DFT-PBEsol run on Ca9ReO9 (P4/nmm) finished: formation energy = -2.81 eV per atom
DFT-r2SCAN run on KSc8Co6Te2 (P4/mmm) finished: formation energy = -0.56 eV per atom
r²SCAN+U run on Cu2Mn3O8 (C2/m) finished: formation energy = -1.52 eV per atom
rev-vdW-DF2 run on Sb3AsI12Br8Cl24 (P-1) finished: formation energy = -0.43 eV per atom